DFT results

At the r2SCAN+U level, SrFeTeO6 [P-31c] shows a conduction-band effective mass of 1.80 m_0.
According to r2SCAN+U, monoclinic YCrTiO6 [Cc, #9] has a T_C of 37 K, a T_MF of 49 K, a Weiss temperature of 49 K, an energy span of the magnon dispersion of 37 meV, a spin wave stiffness parameter D_sw of 108 meV Å² and an exchange stiffness of 0.41 pJ/m.
At the r2SCAN meta-GGA level, monoclinic Fe2Co3Ir4 [C2/m, #12] shows an E_form of -0.01 eV per atom.
At the r2SCAN+rVV10 level, tetragonal Li2CdI4 [I-4, #82] shows a minimum Li–I interatomic distance of 2.75 Å and a minimum Cd–I interatomic distance of 2.81 Å.
At the r2SCAN meta-GGA level, orthorhombic Zr2AlSn3 [Amm2, #38] shows a 5p-projected electron count per Sn site in the occupied bands of 2.7 and a band center ε_5p − E_F of occupied Sn states of -3.13 eV.
At the HSE06 hybrid DFT level, SmHCl2 [R3m] (remark: 4f levels left out) shows a computed bandgap of 5.32 eV.
At the r2SCAN meta-GGA level, tetragonal Sc3IrPd2 [P4/mmm, #123] shows a real dielectric function ε_1(633 nm) of -3.8 and an imaginary part of the dielectric function at 633 nm of 9.1.
According to r2SCAN meta-GGA, tetragonal YPt6Sb [P4/mmm, #123] has a 4d-projected electron count per Y site in the occupied bands of 2.2, a band center ε_4d − E_F of occupied Y states of -3.70 eV, a 5d-projected electron count per Pt site in the occupied bands of 9.0, a band center ε_5d − E_F of occupied Pt states of -3.38 eV, a 5s-projected electron count per Sb site in the occupied bands of 1.7 and a band center ε_5s − E_F of occupied Sb states of -10.45 eV.